Simulation summary

Q: What does DFT (PBE) give for BST 50/50 (No. 107)?
A: The E_form is -3.1 eV per atom.

Q: What does DFT (PBEsol) give for Ta₂Hf₃ (No. 156)?
A: The E_form is 0.2 eV per atom.

Task: estimate the DFT-LDA result for NbGaTe₄ (No. 10) (remark: doubtful: it includes the strain energy of another functional's geometry).
Answer: E_form -0.2 eV per atom

Q: What does DFT (PBEsol) give for Mg₃SSeTe (No. 44)?
A: The E_form is -1.1 eV per atom.